First-principles data

With RPBE-D3(0) on r2SCAN+rVV10 geometries, we obtain for one H2O molecule on free-standing graphene with a divacancy whose 4 rim atoms are replaced by O (remark: r2SCAN+rVV10 missed its lab check on the few such cases measured; partly strain, at r2SCAN+rVV10's lattice constant) an energy relative to the free gas (at the transition state for passing through) of 4.15 eV and a barrier to pass through the sheet from its physisorption well of 4.37 eV.
With r2SCAN+rVV10, we obtain for an individual CH₄ molecule on an unsupported, one-atom-thick h-BN membrane perforated by removing one six-atom ring, with each of the 6 rim atoms bonded to one hydrogen atom (remark: r2SCAN+rVV10 missed its lab check on the few such cases measured) an energy relative to the free gas (at the transition state for passing through) of 1.94 eV, an adsorption energy (in its physisorption well on the way out, negative if bound) of -0.133 eV, an adsorption energy (in its physisorption well on the way in, negative if bound) of -0.130 eV and a barrier to pass through the sheet from its deepest physisorption well of 2.07 eV.